Calculated properties

At the revPBE level, a sheet of Ge8Te5Se3 shows an E<sub>vac</sub> − E<sub>CBM</sub> of 3.25 eV.

According to PBEsol, trigonal SrCd<sub>2</sub>As<sub>2</sub>(0001) surface in P-3m1 (7.3 Å film) has an E<sub>vac</sub> − E<sub>CBM</sub> of 3.99 eV.

According to PBE+D3(BJ), the (11-20) surface of In4AlP2As3 in R3m (4.2 Å film) has an E<sub>vac</sub> − E<sub>CBM</sub> of 3.37 eV.

According to LDA, B-site Al in a sheet of BN (1 in 16) (remark: doubtful) has an E<sub>vac</sub> − E<sub>CBM</sub> of 2.30 eV.

At the LDA level, a sheet of monoclinic TiS<sub>3</sub> in P2<sub>1</sub>/m (1 layer) shows an E<sub>vac</sub> − E<sub>CBM</sub> of 5.41 eV.

According to LDA, a sheet of monoclinic ordered W<sub>0.5</sub>Mo<sub>0.5</sub>Te<sub>2</sub> in Cm (2 layers) (remark: doubtful) has an E<sub>vac</sub> − E<sub>CBM</sub> of 3.96 eV.

At the r²SCAN0 level, trigonal ordered In<sub>0.5</sub>Ga<sub>0.5</sub>As(11-20) surface in P3m1 (4.1 Å film) shows an E<sub>vac</sub> − E<sub>CBM</sub> of 3.07 eV.

At the rev-vdW-DF2 level, wurtzite InSb(11-20) surface (6.9 Å film) shows an E<sub>vac</sub> − E<sub>CBM</sub> of 4.40 eV. In the lab, InSb (zincblende, F-43m) shows an electron affinity of 4.69 eV (300 K).

At the vdW-DF-cx level, a sheet of monoclinic ordered BiSbSe<sub>0.5</sub>Te<sub>2.5</sub> in Pm (2 layers) (remark: doubtful) shows an E<sub>vac</sub> − E<sub>CBM</sub> of 4.65 eV.

At the PBE level, the (1 1 0) face of rutile (TiO<sub>2</sub>) (16.1 Å film) shows an E<sub>vac</sub> − E<sub>CBM</sub> of 5.54 eV. In the lab, TiO2 (rutile, P42/mnm) shows an electron affinity of 3.9 eV (approximate).

At the SCAN level, rock-salt NaCl(0 0 1) surface (14.0 Å film) shows an E<sub>vac</sub> − E<sub>CBM</sub> of 1.15 eV. In experiments on NaCl (rock salt, Fm-3m), the electron affinity is 0.5 eV (single crystal, from lowering of Na work function at Na colloids in NaCl, photoconductivity versus photoemission threshold).

According to PBE, a sheet of rhombohedral CdPTe<sub>3</sub> in R-3 (1 layer) has an E<sub>vac</sub> − E<sub>CBM</sub> of 4.23 eV.

At the PBE level, rhombohedral LiAgCl<sub>2</sub>(11-20) surface in R-3m (3.7 Å film) shows an E<sub>vac</sub> − E<sub>CBM</sub> of 3.12 eV.

At the PBE level, 2H-ScCuO<sub>2</sub>(11-20) surface in P6<sub>3</sub>/mmc (6.4 Å film) shows an E<sub>vac</sub> − E<sub>CBM</sub> of 2.09 eV.

At the HSE06 level, a sheet of Hf4S4Te3Se shows an E<sub>vac</sub> − E<sub>CBM</sub> of 4.91 eV.

According to LDA, tetragonal ordered InP<sub>0.8</sub>As<sub>0.2</sub>(1 0 0) surface in I-4m2 (6.4 Å film) has an E<sub>vac</sub> − E<sub>CBM</sub> of 4.74 eV.

According to PBEsol, orthorhombic Li<sub>2</sub>VAlO<sub>4</sub>(1 0 0) surface in Pmmn (4.0 Å film) has an E<sub>vac</sub> − E<sub>CBM</sub> of 2.18 eV.

According to r2SCAN, rhombohedral ordered In<sub>0.4</sub>Ga<sub>0.2</sub>Al<sub>0.4</sub>As(11-20) surface in R3m (8.3 Å film) has an E<sub>vac</sub> − E<sub>CBM</sub> of 3.89 eV.

According to PBE+D3, orthorhombic Ga<sub>3</sub>PAs<sub>2</sub>(1 0 0) surface in Imm2 (8.0 Å film) has an E<sub>vac</sub> − E<sub>CBM</sub> of 3.95 eV.

At the PBEsol level, P substituting for Se in a sheet of MoSe2 (7.14% P) shows an E<sub>vac</sub> − E<sub>CBM</sub> of 5.22 eV.

According to HSE06+D4, monoclinic ordered Mg<sub>0.6</sub>Zn<sub>0.4</sub>O(1 0 0) surface in C2/m (4.3 Å film) has an E<sub>vac</sub> − E<sub>CBM</sub> of 4.95 eV.

According to PBEsol, rhombohedral ordered In<sub>0.8</sub>Al<sub>0.2</sub>P<sub>0.6</sub>Sb<sub>0.4</sub>(11-20) surface in R3m (6.4 Å film) has an E<sub>vac</sub> − E<sub>CBM</sub> of 4.67 eV.

At the PW91 level, trigonal ordered In<sub>0.5</sub>Ga<sub>0.5</sub>P<sub>0.5</sub>As<sub>0.5</sub>(11-20) surface in P3m1 (4.1 Å film) shows an E<sub>vac</sub> − E<sub>CBM</sub> of 3.57 eV.

At the PBE+D3(BJ) level, rhombohedral RbLuSe<sub>2</sub>(11-20) surface in R-3m (4.2 Å film) shows an E<sub>vac</sub> − E<sub>CBM</sub> of 2.51 eV.

According to PBEsol+D3(BJ), chalcopyrite BeSnAs<sub>2</sub>(1 1 0) surface (15.8 Å film) has an E<sub>vac</sub> − E<sub>CBM</sub> of 4.57 eV.

At the HSE06 level, tetragonal LaSi<sub>2</sub>TaO<sub>8</sub>(1 0 0) surface in I-4m2 (6.9 Å film) shows an E<sub>vac</sub> − E<sub>CBM</sub> of 3.60 eV.

According to PBE, alpha-cristobalite SiO<sub>2</sub>(0 0 1) surface in P4<sub>1</sub>2<sub>1</sub>2 (5.2 Å film) has an E<sub>vac</sub> − E<sub>CBM</sub> of 4.10 eV. Experiment gives SiO2 (amorphous) an electron affinity of 0.9 eV (298 K).

At the HSE06 level, a sheet of rhombohedral MoS<sub>2</sub> (3 layers) (remark: doubtful) shows an E<sub>vac</sub> − E<sub>CBM</sub> of 4.28 eV. Measurements on MoS2 (P63/mmc) find an electron affinity of 4 eV.

According to r2SCAN, tetragonal Na<sub>3</sub>VO<sub>4</sub>(1 0 0) surface in I-42m (10.0 Å film) has an E<sub>vac</sub> − E<sub>CBM</sub> of 2.26 eV.

According to HSE06@PBE, the (001) surface of NaSb in P21/c (5.5 Å film) has an E<sub>vac</sub> − E<sub>CBM</sub> of 2.25 eV.

According to optB88-vdW, the (110) surface of zinc-blende GaAs in F-43m (22.4 Å film) has an E<sub>vac</sub> − E<sub>CBM</sub> of 4.59 eV. When it is measured, the electron affinity is 4.07 eV (single crystal, (110) face, photoelectric threshold minus gap).

According to r2SCAN, tetragonal ordered Mg<sub>0.5</sub>Cd<sub>0.5</sub>Se(1 1 0) surface in I-42d (12.7 Å film) has an E<sub>vac</sub> − E<sub>CBM</sub> of 3.90 eV.